Computed values

[r2SCAN with spin–orbit coupling] Ac4N2Te2S [C2/m, no. 12]: spin-splitting energy ΔE (VB) = 0.00 meV, VB spin-splitting coefficient α = 0.00 eV Å, magnitude of the conduction-band spin splitting = 0.00 meV, linear spin-splitting coefficient of the conduction band = 0.00 eV Å
[r2SCAN with spin–orbit coupling] C16H20Mo6N6O22Zn [P-1, no. 2]: spin-splitting energy ΔE (VB) = 0.00 meV, VB spin-splitting coefficient α = 0.00 eV Å, magnitude of the conduction-band spin splitting = 0.00 meV, linear spin-splitting coefficient of the conduction band = 0.00 eV Å
[r2SCAN with spin–orbit coupling] (CNS3Br)(AsF6) [P-1]: spin-splitting energy ΔE (VB) = 0.00 meV, VB spin-splitting coefficient α = 0.00 eV Å, magnitude of the conduction-band spin splitting = 0.00 meV, linear spin-splitting coefficient of the conduction band = 0.00 eV Å
[r2SCAN with spin–orbit coupling] C9H14O6 [P2_1, no. 4]: spin-splitting energy ΔE (VB) = 0.00 meV, magnitude of the conduction-band spin splitting = 0.00 meV
[r2SCAN with spin–orbit coupling] K2HgCl2F2 [Pbam, no. 55]: spin-splitting energy ΔE (VB) = 0.00 meV, VB spin-splitting coefficient α = 0.00 eV Å, magnitude of the conduction-band spin splitting = 0.00 meV, linear spin-splitting coefficient of the conduction band = 0.00 eV Å
[r2SCAN with spin–orbit coupling] C15H9NO3 [P2_1, no. 4]: spin-splitting energy ΔE (VB) = 0.00 meV, magnitude of the conduction-band spin splitting = 0.00 meV
[r2SCAN with spin–orbit coupling] ZnS2O7 [P-1, no. 2]: spin-splitting energy ΔE (VB) = 0.00 meV, VB spin-splitting coefficient α = 0.00 eV Å, magnitude of the conduction-band spin splitting = 0.00 meV, linear spin-splitting coefficient of the conduction band = 0.00 eV Å
[r2SCAN with spin–orbit coupling] Rb2YInCl6 [P2_1/c, no. 14]: spin-splitting energy ΔE (VB) = 0.00 meV, VB spin-splitting coefficient α = 0.00 eV Å, magnitude of the conduction-band spin splitting = 0.00 meV, linear spin-splitting coefficient of the conduction band = 0.00 eV Å